Calculated properties

Within r2SCAN, the (12-32) face of titanium rhenium boride (Ti11ReB24) (R-3m, #166) is found to have a surface energy of 3.12 J/m².
The (10-12) surface of Bi3OSe3 (P63/m) was studied in r2SCAN+rVV10 (remark: perhaps lowered by a distortion), where its surface energy equals 0.39 J/m².
Within r2SCAN, the (100) face of indium oxide (In2O3) (Pbcn, #60) is found to have a surface energy of 1.28 J/m².
Within r2SCAN, the (11-20) face of rhodium aluminum silicide (Rh2AlSi2) (P-3m1, #164) is found to have a surface energy of 1.38 J/m².
Within r2SCAN, the (001) face of molybdenum technetium boride (MoTc2B) (Cmcm, #63) is found to have a surface energy of 3.40 J/m².
Within r2SCAN+rVV10, the (100) face of titanium telluride (TiTe3) (P21/m, #11) is found to have a surface energy of 0.26 J/m².
The (101) surface of Ga2GeSe (I-42d) was studied in r2SCAN (remark: may be polar), where its surface energy equals 0.77 J/m².
Al5O3N3(100) surface (Pmm2, #25) was studied in r2SCAN, where its surface energy equals 2.34 J/m².
The (130) face of SrMg9Ag3 intermetallic (C2/m, #12) was studied in r2SCAN, where its surface energy equals 0.83 J/m².
The (101) face of yttrium palladium silicide (YPd4Si2) (Pnma, #62) was studied in r2SCAN, where its surface energy equals 1.30 J/m².
The (105) surface of PrNb2Ir2 (I4/mmm) was studied in r2SCAN, where its surface energy equals 1.87 J/m².
Within r2SCAN+U+rVV10, the (0001) face of titanium vanadium oxide (TiVO3) (R3c, #161) (remark: may be polar) is found to have a surface energy of 1.79 J/m².
The (211) face of copper indium oxide (Cu2InO4) (I41/a, #88) was studied in r2SCAN, where its surface energy equals 1.23 J/m².
Within r2SCAN+rVV10, ordered ZnSe0.75S0.25(210) surface (P-43m, #215) is found to have a surface energy of 0.91 J/m².
Within RPBE, CuGeAsTe(01-12) surface (R3m, #160) is found to have a surface energy of 0.23 J/m².
ZnAl2GeN4(210) surface (Pmn21, #31) was studied in r2SCAN+rVV10, where its surface energy equals 2.35 J/m².
Within r2SCAN, the (211) face of ruthenium vanadium germanide (Ru2VGe) (Fm-3m, #225) is found to have a surface energy of 2.15 J/m².
The (21-31) face of LaCuIn intermetallic (P-62m, #189) was studied in r2SCAN, where its surface energy equals 1.07 J/m².
Within r2SCAN, the (-212) face of molybdenum aluminum germanide (Mo2AlGe3) (P1, #1) is found to have a surface energy of 1.65 J/m².
The (001) face of copper zinc gallium telluride (CuZn2GaTe4) (I-42m, #121) was studied in r2SCAN+rVV10, where its surface energy equals 0.59 J/m².
Within PBEsol, the (111) face of HfTaAl6 intermetallic (P4/mmm, #123) is found to have a surface energy of 1.94 J/m².
The (10-12) face of calcium zinc antimonide (CaZn2Sb2) (P-3m1, #164) was studied in r2SCAN, where its surface energy equals 0.48 J/m².
Ba2Si5N8(112) surface (Pmn21, #31) was studied in r2SCAN+rVV10 (remark: may be polar), where its surface energy equals 2.13 J/m².
The (0001) surface of Zn2FeCr3O8 (R-3m) was studied in r2SCAN, where its surface energy equals 1.66 J/m².